Simulation summary

tetragonal Y2Ge2O7 in P43212, tetragonal
functional: r²SCAN with independent particles and HSE06's gap
reciprocal dispersive power: 51.9
difference in optical absorption threshold between polarizations: 0.08 eV
IPA optical dielectric constant: 3.29
theoretical maximum solar cell efficiency for a film 500 nm thick: 0.0 %
linear absorption coefficient at a wavelength of 589 nm: 0.00 per μm

CaHg(CO3)2 in R-3
functional: r²SCAN with independent particles and HSE06's gap
reciprocal dispersive power: 35.2
difference in optical absorption threshold between polarizations: 0.14 eV
IPA optical dielectric constant: 3.14
theoretical maximum solar cell efficiency for a film 500 nm thick: 0.0 %
linear absorption coefficient at a wavelength of 589 nm: 0.00 per μm

trigonal ZrGe2O6 in P-31m, trigonal
functional: r²SCAN with independent particles and HSE06's gap
reciprocal dispersive power: 44.4
difference in optical absorption threshold between polarizations: 0.01 eV
IPA optical dielectric constant: 3.90
theoretical maximum solar cell efficiency for a film 500 nm thick: 0.0 %
linear absorption coefficient at a wavelength of 589 nm: 0.00 per μm

rhombohedral CsMgH3 in R-3m, rhombohedral
functional: r²SCAN with independent particles and HSE06's gap
reciprocal dispersive power: 23.7
difference in optical absorption threshold between polarizations: 0.66 eV
IPA optical dielectric constant: 3.29
theoretical maximum solar cell efficiency for a film 500 nm thick: 0.0 %
linear absorption coefficient at a wavelength of 589 nm: 0.00 per μm

monoclinic ZrSnO4 in P2/c, monoclinic
functional: r²SCAN with independent particles and HSE06's gap
reciprocal dispersive power: 39.6
difference in optical absorption threshold between polarizations: 0.18 eV
IPA optical dielectric constant: 4.02
theoretical maximum solar cell efficiency for a film 500 nm thick: 0.0 %
linear absorption coefficient at a wavelength of 589 nm: 0.00 per μm

CaFe2O4-type SrY2O4
functional: r²SCAN with independent particles and HSE06's gap
reciprocal dispersive power: 44.8
difference in optical absorption threshold between polarizations: 0.19 eV
IPA optical dielectric constant: 3.63
theoretical maximum solar cell efficiency for a film 500 nm thick: 0.0 %
linear absorption coefficient at a wavelength of 589 nm: 0.00 per μm

orthorhombic Li2TiTeO6 in Pnn2, orthorhombic
functional: r²SCAN with independent particles and HSE06's gap
reciprocal dispersive power: 29.6
difference in optical absorption threshold between polarizations: 0.17 eV
IPA optical dielectric constant: 3.88
theoretical maximum solar cell efficiency for a film 500 nm thick: 0.0 %
linear absorption coefficient at a wavelength of 589 nm: 0.00 per μm

Y3VO6 in R-3
functional: r²SCAN with independent particles and HSE06's gap
reciprocal dispersive power: 35.0
difference in optical absorption threshold between polarizations: 0.04 eV
IPA optical dielectric constant: 3.62
theoretical maximum solar cell efficiency for a film 30 nm thick: 0.4 %
linear absorption coefficient at a wavelength of 589 nm: 0.00 per μm